DFT results

magnesium hafnium nitride (Mg4HfN4) [#215] was studied in r²SCAN, where its total magnetic moment per atom equals 0.00 μB/atom.

Within r2SCAN's bands fitted to HSE06's (with spin-orbit coupling), Ir2HgZnIn4 intermetallic [#84] (temperature: 600, bands: hse06, carriers: holes, doping: 19) is found to have a HSE06+SOC band gap of the bands used of 0.33 eV.

PtGa2V2Te7 [P3m1] (temperature: 300) was studied in r2SCAN+D4 (remark: without scattering by spins), where its κ_lat along the highest-conductivity axis (T = 300 K, r2SCAN+rVV10) equals 15.3 W/mK, its average lattice thermal conductivity κ_L at 300 K without isotope scattering (Boltzmann transport equation, r2SCAN) equals 10.97 W/mK, its lattice contribution to the thermal conductivity along a at 300 K (Boltzmann transport, r2SCAN functional) equals 15.33 W/mK, its r2SCAN lattice thermal conductivity κ_L in the b direction at 300 K from the phonon Boltzmann equation equals 15.33 W/mK and its phonon thermal conductivity along the c axis at 300 K from r2SCAN Boltzmann transport calculations equals 0.87 W/mK.

Within r2SCAN+rVV10, BeSeO4 [P3121] is found to have a lattice contribution to the thermal conductivity along a at 300 K (Boltzmann transport, r2SCAN functional) of 5.33 W/mK, a r2SCAN lattice thermal conductivity κ_L in the b direction at 300 K from the phonon Boltzmann equation of 5.33 W/mK, a phonon thermal conductivity along the c axis at 300 K from r2SCAN Boltzmann transport calculations of 9.91 W/mK, a phonon MFP at 50% of cumulative κ_L at 300 K from the Boltzmann transport equation with r2SCAN of 51.3 nm, an average lattice thermal conductivity κ_L at 300 K without isotope scattering (Boltzmann transport equation, r2SCAN) of 6.91 W/mK and a four-phonon contribution to the total scattering rate of heat-carrying phonons at 300 K (BTE, r2SCAN) of 16.0 %.

A (010)-oriented surface of cobalt nickel silicide (CoNi2Si6) [#71] (no spin) was studied in r²SCAN, where its workfunction equals 4.92 eV.

TaBeB [I-4m2] was studied in r²SCAN, where its heat of formation equals -0.71 eV atom⁻¹.

scandium zirconium nitride (Sc3ZrN4) [#221] (element: Zr) was studied in r2SCAN, harmonic, where its r2SCAN frequency of the lowest optical mode at Γ (negative values denote imaginary frequencies) equals 235 cm-1, its r2SCAN wavenumber of the highest optical mode at Γ excluding the non-analytical term equals 540 cm-1, its softest cell-doubling zone-boundary phonon in r2SCAN (imaginary frequencies given as negative) equals 168 cm-1, its r²SCAN minimum phonon frequency (negative if imaginary, otherwise set to 0) equals 0 cm-1, its highest r2SCAN phonon frequency equals 650 cm-1 and its r2SCAN phonon frequency averaged over all modes equals 377 cm-1.

ZrRuTe [F-43m] (gap: own, wavelength: 365, period: 100, width: 30, height: 150) was studied in r2SCAN, with independent particles, where its index of refraction of the film at 365 nm equals 3.97 and its k (film, λ = 365 nm) equals 2.83.